First-principles data

crystal, space group, case, method, remark, result
chalcopyrite AgAlS2(110), -, sites: 1, "RPA, on RPBE's structures", -, RPA adsorption energy of CO -0.36 eV
La15O16S8Se4Tc, Pm, -, r2SCAN, -, K0 80 GPa
AlGaPt2(100), P21, -, r2SCAN+rVV10, -, specific surface energy 1.6 J/m2
F2Pd(201), Pa-3, -, r2SCAN, may be polar, specific surface energy 1.0 J/m2
BiNb3O9, P21/m, -, HSE06, -, V/N 13 Å^3/atom
In3N2Y7, Cmmm, -, r2SCAN, -, K0 77 GPa
AlCFeMn2, P4/mmm, -, r2SCAN, -, enthalpy of formation -0.1 eV/atom
AlAs4Ga6Te4, F-43m, -, r2SCAN+rVV10, -, V/N 26 Å^3/atom
Se2SrTe, P-421m, -, r2SCAN+rVV10, -, magnetic moment per atom 0.0 μB/atom
AlNbPt(001), Cmcm, -, r2SCAN, -, work function 4.1 eV
IrLiO6Te, P-31c, -, r2SCAN, -, K0 76 GPa
Ba3O9RaSr(001), P4/nmm, -, "HSE06, with the vacuum from r2SCAN", -, HSE06 ionization potential of the most stable surface 5.27 eV